* interstitial C near the interface of Al2O3 on 4H-SiC(0001), 0.7 Å into the amorphous Al2O3 from interface 1, the Si face, (0001), of 4H-SiC against Al2O3, bonded to 1 C + 3 Si at charge +2, bonded to 4 Si at charge -2: HSE (remark: one site in one model; the defect moves or rebonds away from this site) net magnetic moment (spin only) in charge state 0 0.00 μB, minimum bond length at the C atom (C–Si bond), charge state 0 1.852 Å, intrinsic atomic orbital charge, C atom, q = 0 -1.09 e
* clean Ru(0001) surface, gain peak (mostly the umbrella of CH3 bonded to three Ru) in the infrared difference spectrum (after less before, reacting groups only, field normal to the surface, 20 cm-1 line width) of the step OMe* → O* + CH3* (earlier: OMe is adsorbed alone), lateral cell size 1.0 nm²: r²SCAN+rVV10 (remark: not checked against measurements; the product may have lower forms) integrated absorption intensity A gained per cell, as for one IR line of equal height 19 km/mol